DFT results

Calculations on CaCu3Si3GeO12 [No. 148] with LDA (remark: doubtful: it includes the strain energy of another functional's geometry) yield an energy of mixing from CaCu3Ge4O12 and CaCu3Si4O12 in the Im-3 structure of 7.394 meV/atom.